Calculated properties

According to r2SCAN, Rh on Ti's site in tetragonal PbTiO3 (P4mm) has a distance from the Rh atom to its nearest neighbour, O (charge -1) of 2.00 Å, a displacement of the Rh atom from the lattice site (charge -1) of 0.34 Å, a distance from the Rh atom to its nearest neighbour, O (charge -2) of 2.04 Å, a displacement of the Rh atom from the lattice site (charge -2) of 0.21 Å, a distance from the Rh atom to its nearest neighbour, O (charge -3) of 2.02 Å and a displacement of the Rh atom from the lattice site (charge -3) of 0.25 Å.

According to r2SCAN, Rh on Hf's site in HfO2 (P42/nmc) (remark: this charge state isn't settled) has a distance from the Rh atom to its nearest neighbour, O (charge +7) of 1.86 Å, a displacement of the Rh atom from the lattice site (charge +7) of 0.18 Å, a distance from the Rh atom to its nearest neighbour, O (charge +6) of 1.84 Å, a displacement of the Rh atom from the lattice site (charge +6) of 0.46 Å, a distance from the Rh atom to its nearest neighbour, O (charge +2) of 1.89 Å and a displacement of the Rh atom from the lattice site (charge +2) of 0.30 Å.